| Crystal | Space group | System | Theory | Remark | Result |
|---|---|---|---|---|---|
| BeZnS2 | Pmn21 | (010) surface, 21.7 Å film | r2SCAN meta-GGA | - | calculated VBM–CBM gap 3.30 eV |
| KCl2 | C2/m | (010) surface, 4.3 Å film | HSE06 hybrid DFT | - | calculated VBM–CBM gap 4.30 eV |
| ScTi3Ni8 | R3m | - | SevenNet-l3i5 (machine-learned potential) | - | elastic tensor component C44 55.24 GPa; highest zone-center phonon frequency of the computed cell 351.6 cm^-1; VRH Poisson's ratio 0.335; polycrystalline longitudinal sound velocity 5.830 km s⁻¹; speed of sound (shear waves, polycrystal) 2.904 km s⁻¹; Debye temperature derived from elastic moduli 415.9 K |
| Au2Zn2In | P4/mbm | (100) face, 11.7 Å thick layer | rev-vdW-DF2 | doubtful: it includes the strain energy of another functional's geometry | γ_surf 0.89 J m-2 |
| Rb2AgCoCl6 | P-3m1 | (10-10) face, 5.9 Å thick layer | DFT (PBEsol) | - | γ_surf 0.11 J m-2 |
| L12 CrPt3 | Pm-3m | (111) face, 4.5 Å thick layer | DFT (PBEsol) | - | calculated VBM–CBM gap 0.00 eV |
| Pb8SeSTe6 | P-1 | - | GFN1-xTB (tight binding) | - | G_VRH 48.92 GPa; polycrystalline Young's modulus (Hill) 125.7 GPa; highest zone-center phonon frequency of the computed cell 226.3 cm^-1; energy of mixing ΔE_mix (reference states: Pb4STe3 and Pb4SeTe3, both in space group C2/m) 1.458 meV atom⁻¹; VRH Poisson's ratio 0.285; polycrystalline longitudinal sound velocity 4.194 km s⁻¹ |
| BaCoSi2 | Pmmn | Y substituting for Ba, 1 in 8 | optB88-vdW | - | density of states N(E) averaged over approximately EF ± 0.4 eV 0.533 states/eV per atom |
| Ni2V2O7 | C2 | - | HSEsol | - | net magnetic moment of the simulation cell (spin only) 12 μ_B; largest single-site spin moment (m_max) 1.735 μ_B |
| CoNi6Cu | P4/mmm | - | rev-vdW-DF2 | - | density of states N(E) averaged over approximately EF ± 0.4 eV 1.301 states/eV per atom; spin polarisation near the Fermi level -60.26 %; largest single-site spin moment (m_max) 1.708 μ_B |
| Ti2Mo2AlC3 | P3m1 | - | r2SCAN meta-GGA | - | density of states N(E) averaged over approximately EF ± 0.4 eV 0.392 states/eV per atom |
| Mn3Co2 | C2/c | - | MEAM (force field) | - | lowest optical phonon frequency at Γ (imaginary shown as negative) 111.5 cm^-1 |
| Ru2CoCuAl4 | P4mm | (110) face, 4.2 Å thick layer | LDA+SOC | doubtful | WF 4.95 eV |
| YbNiAl | P-62m | - | SevenNet-0 (machine-learned potential) | - | volume per atom 17.9 A^3/atom |
| Zr6AuGa | Pm-3 | neutral antisite Zr on the Au sublattice (Zr(Au)), supercell size: 32 atoms | r2SCAN meta-GGA | - | average outward relaxation of the first-neighbor shell around the defect 0.024 angstrom; largest atomic shift in the host crystal 0.056 angstrom |
| CaMgNi2In4 | Amm2 | (010) face, 8.4 Å thick layer | DFT (PBEsol) | - | WF 3.88 eV |
| IrIn2O6 | Pnnm | neutral F in an interstitial position (F(i)), supercell size: 36 atoms | r2SCAN meta-GGA | - | density of states N(E) averaged over approximately EF ± 0.4 eV 0.491 states/eV per atom |
| Ni8Al | I4/mmm | - | r2SCAN meta-GGA | - | magnetization M 0.43 μB per atom |
| TaMo3 | P4/nmm | Ti on the Ta site (Ti(Ta)), substitution level 1/8 | PET-OMat-S (machine-learned potential) | - | ΔE_sub -0.07 eV |
| half-Heusler yttrium palladium bismuthide | F-43m | neutral Bi monovacancy (V(Bi)), 24-atom cell, μi = μi(pure element) | DFT (PBEsol) | - | formation energy E_f 3.77 eV |
| K2P3 | Fddd | - | r2SCAN meta-GGA | - | calculated largest Eg near the Fermi energy 1.258 eV; calculated E_gap (HOMO-LUMO) 1.258 eV |
| Au8Ag2InGa | C2/m | - | PET-MAD-S 1.6 (machine-learned potential) | - | volume per atom 17.8 A^3/atom |
| BaZnIn4 | P21/m | Rb on the Ba site (Rb(Ba)), substitution level 1/4 | DFT (PBEsol) | - | cell length a 4.658 angstrom; b-axis length 7.532 angstrom; length of lattice vector c 9.229 angstrom; ⟨d⟩ from the doped site to its 15 NNs 3.631 angstrom; change in cell volume per atom 0.296 % |
| Zn2SiF8 | C2/m | - | DFT (PBEsol) | - | calculated VBM–CBM gap 4.55 eV |
| FeAlF6 | R-3 | neutral Fe-on-Al antisite, 32-atom cell | mBEEF | - | net magnetic moment of the simulation cell (spin only) 25 μ_B; largest single-site spin moment (m_max) 4.347 μ_B |
| BeAg2GeSe4 | I-4 | Br substituting for Se, 1 in 16 | PET-OMat-S (machine-learned potential) | - | ΔE_sub 0.16 eV |
| Ti5In | Cmmm | (100) face, 8.2 Å thick layer | HSE12s | - | density of states N(E) averaged over approximately EF ± 0.2 eV 0.985 states/eV per atom |
| Y2PdAg | Fm-3m | Au on the Ag site (Au(Ag)), substitution level 1/8 | r2SCAN+SOC | doubtful: it includes the strain energy of another functional's geometry | ΔE_sub -1.29 eV |
| cadmium silicon diarsenide | P-4m2 | In on the Si site (In(Si)), substitution level 1/8 | HSE06 hybrid DFT | - | density of states N(E) averaged over approximately EF ± 0.4 eV 0.236 states/eV per atom |
| MgMnSi | P4/nmm | - | DFT-LDA | - | density of states N(E) averaged over approximately EF ± 0.4 eV 0.604 states/eV per atom; spin polarisation near the Fermi level -5.31 %; largest single-site spin moment (m_max) 1.626 μ_B |
| KAg3ZrS4 | P-43m | - | r2SCAN meta-GGA | - | VRH Poisson's ratio 0.414; polycrystalline longitudinal sound velocity 3.306 km s⁻¹; speed of sound (shear waves, polycrystal) 1.264 km s⁻¹; Debye temperature derived from elastic moduli 141.7 K |
| Fe2Pt2PdNi2 | C2/m | - | MACE-MPA-0 (machine-learned potential) | - | bulk elastic modulus 194 GPa |